* NiAgCu2Al6 (Cm), neutral Ag-on-Al antisite (site 3 of 6), 30-atom cell, from the pure elements: GGA-PBEsol formation energy 0.10 eV
* Ba3Fe3Si2TaO14 (P321), neutral Si vacancy, 46-atom cell, from the pure elements: GGA-PBEsol (remark: not the ground state) formation energy 10.01 eV
* TiNi7 (Fm-3m, cubic), neutral Ti on the Ni site (Ti_Ni) (next to 12 Ni), 32-atom host supercell, Ti-rich regime: HSE (remark: doubtful: it includes the strain energy of another functional's geometry) formation energy -2.58 eV
* Nb2Rh3Ni3 (Pmmm), neutral Rh-on-Ni antisite (next to 4 Nb, 2 Ni and 6 Rh), 32-atom cell, from the pure elements: GGA-PBEsol formation energy -0.15 eV
* Ag2CdGeTe4 (I-4, tetragonal), neutral Ge on the Cd site (Ge_Cd), supercell size: 32 atoms, reference: pure elements: r²SCAN formation energy 1.79 eV
* MgY8S4 (C2/m, monoclinic), neutral C interstitial (C_i), supercell size: 26 atoms, reference: pure elements: HSE (remark: doubtful: it includes the strain energy of another functional's geometry) formation energy -0.91 eV
* MoPd4 (I4/m), neutral H interstitial, 30-atom cell, Pd-rich: HSE (remark: doubtful: it includes the strain energy of another functional's geometry) formation energy -0.04 eV
* CsGeO6I (P312, trigonal), neutral H interstitial (H_i), supercell size: 27 atoms, reference: pure elements: BLYP (remark: doubtful: it includes the strain energy of another functional's geometry) formation energy -0.59 eV
* LuAg4 (C2/m, monoclinic), neutral Lu on the Ag site (Lu_Ag), 30-atom host supercell, Ag-rich regime: GGA-PBEsol formation energy 1.83 eV
* Ba2MgGa4Al3 (P-4m2, tetragonal), neutral Ba monovacancy (V_Ba), supercell size: 30 atoms, reference: pure elements: r²SCAN formation energy 3.45 eV
* FeTi2O5 (Cmcm), neutral O interstitial, 48-atom cell, from the pure elements: r²SCAN+rVV10 formation energy -0.66 eV
* V4MoAl (P4/mmm), neutral C interstitial, 24-atom cell, from the pure elements: r²SCAN formation energy 0.12 eV
* double perovskite Ba2MoNiO6 (Fm-3m), neutral Mo-on-Ni antisite, 40-atom cell, from the pure elements: GGA-PBEsol (remark: not the ground state) formation energy -2.16 eV
* La8GeTe4S3 (R-3m, rhombohedral), neutral La monovacancy (V_La) (next to 3 S and 3 Te), supercell size: 32 atoms, reference: pure elements: GGA-PBEsol formation energy 2.59 eV
* SrRu2SiP (I4mm), neutral O interstitial, 25-atom cell, from the pure elements: MACE-MPA-0 (machine-learned potential) formation energy -3.58 eV
* Mg2Zn4S3Se3 (Cm), neutral Zn vacancy (site 4 of 4), 24-atom cell, from the pure elements: r²SCAN (remark: doubtful: it includes the strain energy of another functional's geometry) formation energy 3.99 eV